ωB97M-V//ωB97X-D3(BJ) gives gaseous Ta(NH2)3 (name: triamidotantalum) a multiplicity of the electronic ground state of 1.

ωB97M-V//ωB97X-D3(BJ) gives gaseous MnF (name: manganese monofluoride) a multiplicity of the electronic ground state of 7.

ωB97M-V//ωB97X-D3(BJ) predicts that gaseous CrO(OH)⁺ (cation of: hydroxooxochromium) has a multiplicity of the electronic ground state of 3.

ωB97M-V//ωB97X-D3(BJ) predicts that gaseous NbBr4⁻ (anion of: niobium tetrabromide) has a multiplicity of the electronic ground state of 3.